We ran r2SCAN on N on O's site in amorphous In-Ga-Zn oxide (In:Ga:Zn = 3:1:1) (at an O site originally bonded to Ga at 1.87 Å, In at 2.18 Å, In at 2.25 Å, In at 2.30 Å) (remark: a learned potential made the glass; not checked against measurements, and a related check on crystals missed; one site in one model) and found that its (-/+) charge transition level above the VBM is 0.31 eV. When Nb_Zr in Pb2ZrTiO6 (PZT 50/50) (space group No. 160) is calculated with HSE06 (remark: less sure for a partly filled d or f shell; a charge may not be stable; the carriers may be the host's own; the host's gap is unsure; this method missed its lab check), the (-/0) charge transition level above the VBM is 3.41 eV and the (-/0) charge transition level below the CBM is 0.52 eV. We ran HSE06 on Cr_i in indium aluminum nitride (InAl7N8) (space group No. 8) (an ordered alloy) (remark: a lower state may be missing; less sure for a partly filled d or f shell; the host's gap may be too narrow; this method missed its lab check) and found that its (2+/3+) charge transition level above the VBM is 1.85 eV, its (2+/3+) charge transition level below the CBM is 2.70 eV, its (+/2+) charge transition level above the VBM is 2.80 eV and its (+/2+) charge transition level below the CBM is 1.75 eV. We ran HSE06 on C_i in sapphire (aluminium oxide) (net spin 1 μB at charge +1 and 0 μB at charge 0, in a metastable form at charge +1) (remark: one charge is never the lowest (negative U)) and found that its (0/+) charge transition level above the VBM is 3.69 eV and its (0/+) charge transition level below the CBM is 4.42 eV.